{"compound": "MnWO4 (manganese(II) tungstate)", "space_group": "Cm", "method": "BEEF-vdW", "density [g/cm³]": 6.93, "experimental value": "MnWO4 (huebnerite, P2/c): density 7.12 g/cm³ (natural mineral)"}